Simulation summary

tetragonal Nb2Ni2GeSi (P4mm), Ti-for-Nb substitution (Ti(Nb)) (next to 4 Ge, 4 Nb, 4 Ni and 1 Si), sublattice concentration 1/8; DFT-PBEsol; D(E) averaged from about 0.4 eV below to about 0.4 eV above EF 0.717 states/eV per atom
rhombohedral IrRh2NiAl4 (R-3m); MACE-MPA-0 (machine-learned potential) (remark: doubtful: the cell is unstable against strain in DFT); VRH shear modulus G 79.86 GPa; VRH Young's modulus 211.6 GPa; elastic constant C11 333.7 GPa; elastic constant C12 144.4 GPa; elastic constant C13 123.8 GPa; elastic constant C33 359.1 GPa
InGa5P6 (R3), neutral In-on-Ga antisite (site 1 of 3), 24-atom cell; M05-2X; computed largest Eg near the Fermi energy 4.422 eV; computed energy separation between the highest filled and lowest empty states 4.422 eV
cubic ZrRhAs (F-43m), neutral Rh interstitial (Rh(i)), calculated in a cell of 24 atoms; DFT-HSE06 (remark: doubtful); computed largest Eg near the Fermi energy 0.470 eV
monoclinic MgCd3Zn4O8 (Pm), N-for-O substitution (N(O)) (site 8 of 8), sublattice concentration 1/16; r²SCAN+D4; total magnetization of the cell 1 μ_B; largest local magnetic moment (spin contribution) 0.603 μ_B
rhombohedral PtAl4Si (R-3m); MACE-MPA-0 (machine-learned potential); bulk elastic modulus 95 GPa
monoclinic WTiSn2S8 (C2/m), neutral S antisite on the Sn site (S(Sn)), calculated in a cell of 24 atoms; DFT-r2SCAN (remark: doubtful: the cell's symmetry or starting geometry may have kept it from a lower structure); D(E) averaged from about 0.4 eV below to about 0.4 eV above EF 0.316 states/eV per atom
rhombohedral NiTeO2 (R-3m), neutral vacancy on the O sublattice (V(O)), relative to the pure elements, supercell of 32 atoms; DFT-r2SCAN (remark: doubtful: two programs disagree under PBEsol); defect formation enthalpy ΔHf 2.63 eV
orthorhombic BaCu2Si (Pmmn), (100)-oriented surface, 6.2 Å slab; DFT-HSE06; D(E) averaged from about 0.2 eV below to about 0.2 eV above EF 0.271 states/eV per atom
orthorhombic HfTi7C2N2 (Pmm2), P-for-C substitution (P(C)) (site 2 of 2), sublattice concentration 1/8; DFT (LDA); D(E) averaged from about 0.4 eV below to about 0.4 eV above EF 0.601 states/eV per atom
FeCo4Pt5 (Pmmm); DFT-PBEsol; bulk elastic modulus 246 GPa
YZnPS, atomically thin sheet; DFT-HSE06; electron affinity (EA) 4.84 eV
trigonal Hf4Sb2AsP (P-3m1), (11-20)-oriented surface, 3.8 Å slab; DFT-r2SCAN; workfunction 4.55 eV
tetragonal Ta3Pd2 (I4/mmm), Au-for-Pd substitution (Au(Pd)), x_Au = 10%; DFT-PBEsol; D(E) averaged from about 0.4 eV below to about 0.4 eV above EF 0.715 states/eV per atom
L11 PtCu (R-3m), Ga substituting for Cu, 1 in 16; DFT-r2SCAN; D(E) averaged from about 0.4 eV below to about 0.4 eV above EF 0.469 states/eV per atom
RhPt (P4/nmm), neutral Rh vacancy, 32-atom cell; r²SCAN+SOC; D(E) averaged from about 0.4 eV below to about 0.4 eV above EF 1.339 states/eV per atom
orthorhombic indium monosulfide (Pnnm), Zr-for-In substitution (Zr(In)), sublattice concentration 1/16; DFT-r2SCAN; lattice parameter a 4.050 Å; unit cell dimension b 11.39 Å; cell length c 4.001 Å; mean distance between the dopant and its 4 nearest neighbours 2.549 Å; lattice volume change on a per-atom basis -7.065 %
tetragonal Zr3Te (P4/mmm), S-for-Te substitution (S(Te)), sublattice concentration 1/8; DFT-HSE06; energy of substitution 0.09 eV
W2Mo5CrN8 (P3m1), P substituting for N (site 2 of 8), 12.5% P; DFT-r2SCAN; lattice parameter a 2.856 Å; cell length c 23.24 Å; mean distance between the dopant and its 6 nearest neighbours 2.380 Å; lattice volume change on a per-atom basis 4.848 %
rhombohedral MgY3Sc3Se8 (R-3m), neutral H interstitial (H(i)), calculated in a cell of 30 atoms; DFT-PBEsol; D(E) averaged from about 0.4 eV below to about 0.4 eV above EF 0.307 states/eV per atom
alpha-tellurium dioxide, Ir-for-Te substitution (Ir(Te)), x_Ir = 25%; DFT-HSE06 (remark: doubtful: the run may have ended in a false, metastable or unconverged electronic or spin state); computed largest Eg near the Fermi energy 1.573 eV; computed energy separation between the highest filled and lowest empty states 0.000 eV [expt.: undoped TeO2 (α, P41212): optical gap 3.75 eV]
Ba2ScO4 (I4/mmm), (100) surface, 4.1 Å film; HSE03; computed E_gap 0.00 eV
tetragonal RuCo2Cu (I-4m2); DFT-r2SCAN; lattice parameter a 3.656 Å; cell length c 7.230 Å; density 9.706 g/cm3; average nearest-neighbour interatomic distance 2.571 Å; min. internuclear distance 2.571 Å
monoclinic CaZrSi2O7 (C2), Sb-for-Si substitution (Sb(Si)), sublattice concentration 1/6; TASK; total magnetization of the cell 1 μ_B; largest local magnetic moment (spin contribution) 0.247 μ_B